According to DFT (r2SCAN), alpha-sodium alanate (001) (terminated by 2 H, with NaAl beneath, from the bulk band edges) has a valence band maximum below the vacuum level of 6.8 eV.

At the DFT (r2SCAN) level, the (001) surface of LaPdIn5 in P4/mmm (ending in 2 In over Pd and, on the other side, ending in LaIn over 2 In) shows a mean specific surface energy of 0.79 J/m2 and a mean tensile surface stress averaged over in-plane directions of 1.3 N/m.

According to r2SCAN+rVV10 with HSE06 band edges, a vacant Cd site (Va_Cd) in cubic MgCd₃Se₄ in P4̄3m, no. 215 has an unpaired electron count at charge +2 of 0.00, an unpaired electron count at charge -1 of 1 and an unpaired electron count at charge -2 of 0.00.

At the DFT (r2SCAN) level, the (20-1) surface of Cu2Al2TeSe3 in C2 (ending in Se over Al, from the bulk band edges) shows a CBM depth below vacuum of 4.0 eV.

According to hybrid DFT (HSE06), orthorhombic BaP₄Te₂ (001) in Pnma, no. 62 (Te-terminated, with P, P, BaTe and 2 P beneath, from the bulk band edges) has a valence band maximum below the vacuum level of 5.3 eV.

At the DFT (r2SCAN) level, monoclinic Ba₃Er₂Cu₂PtO₁₀ (001) in C2/m, no. 12 (terminated by half a plane of O, with Cu, ErO₂, Ba, ErO₂, Cu, 2 O and O beneath, from the bulk band edges) (remark: 4f levels left out) shows a CBM depth below vacuum of 3.8 eV.

At the DFT (r2SCAN) level, monoclinic Au₂InGa (001) in P2₁/m, no. 11 (Ga-terminated, with Au beneath) shows a vacuum work function of 4.2 eV.

According to DFT (r2SCAN), N on S's site next to Ti on Mo's site in 2H-MoS2 in P63/mmc (remark: N_S–Ti_Mo(-3) may not be converged; at or just beyond a band edge in HSE06) has an ε(3-/2-) − Ev of 1.14 eV.